Calculated properties

r2SCAN predicts that lithium calcium yttrium fluoride (LiCaYF6) [P3] has a density of 4.05 g/cm³, an energy above competing phases of 25 meV/atom and a cohesive energy of 5.55 eV/atom.
PBEsol gives Ge1 O6 Th2 [Ccce] a density of 8.89 g/cm³.
r²SCAN+rVV10 predicts that F2 H2 Na2 O10 S3 [P21212] has a density of 2.36 g/cm³, an energy above competing phases of 19 meV/atom and a cohesive energy of 4.11 eV/atom.
r²SCAN+rVV10 gives Br1 Cl6 I1 Th2 [C2] a density of 4.67 g/cm³, an energy above competing phases of 49 meV/atom and a cohesive energy of 4.67 eV/atom.
r2SCAN predicts that chromium manganese iron arsenide (CrMnFe4As2) [P21/m] has a density of 7.14 g/cm³, an energy above competing phases of 47 meV/atom, a cohesive energy of 4.06 eV/atom and a states at Fermi level of 0.44 per eV per atom.
r2SCAN predicts that titanium platinum zinc antimonide (Ti3Pt3ZnSb2) [Imm2] has a density of 10.01 g/cm³, an energy above competing phases of -31 meV/atom and a cohesive energy of 5.05 eV/atom.
r2SCAN gives strontium zirconium ruthenium oxide (Sr4ZrRu3O12) [P21/c] a density of 6.19 g/cm³, an energy above competing phases of 0 meV/atom and a cohesive energy of 5.73 eV/atom.
As measured, CsBr (CsCl type, Pm-3m) has a density of 4.44 g/cm³ (293 K). As measured, CsBr (Pm-3m) has a cohesive energy of 139.7 kcal/mol. r²SCAN+rVV10 gives cesium bromide [F-43m] a density of 2.68 g/cm³ and a cohesive energy of 2.98 eV/atom.
r²SCAN+rVV10 predicts that thallium gold sulfide (TlAuS2) [Cmcm] has a density of 6.87 g/cm³, an energy above competing phases of 105 meV/atom and a cohesive energy of 3.22 eV/atom.
r²SCAN+rVV10 predicts that cesium potassium beryllium phosphide (Cs2K2BeP2) [R-3m] has a density of 2.74 g/cm³, an energy above competing phases of 11 meV/atom and a cohesive energy of 2.57 eV/atom.
PBE predicts that the Sc-Co-Sn compound Sc6CoSn2 [P-62m] has a density of 4.73 g/cm³, an energy above competing phases of 24 meV/atom, a cohesive energy of 4.49 eV/atom and a states at Fermi level of 1.44 per eV per atom.
r2SCAN predicts that tantalum chromium phosphide (TaCrP) [P-62m] has a density of 10.91 g/cm³, an energy above competing phases of 28 meV/atom, a cohesive energy of 5.61 eV/atom and a states at Fermi level of 0.48 per eV per atom.
r2SCAN gives rubidium manganese chromium sulfide (RbMnCrS2) [Cccm] a density of 3.84 g/cm³ and a cohesive energy of 3.77 eV/atom.
r2SCAN predicts that Gd2Th3C [R-3m] has a density of 9.69 g/cm³, an energy above competing phases of 66 meV/atom, a cohesive energy of 5.68 eV/atom and a states at Fermi level of 1.15 per eV per atom.
r2SCAN predicts that yttrium nickel silicide (YNi9Si4) [I4/mcm] has a density of 7.21 g/cm³, an energy above competing phases of 9 meV/atom, a cohesive energy of 5.20 eV/atom and a states at Fermi level of 0.69 per eV per atom.
PBE predicts that cesium gold antimonide (Cs4AuSb) [I41/amd] has a density of 3.91 g/cm³, an energy above competing phases of -8 meV/atom and a cohesive energy of 1.80 eV/atom.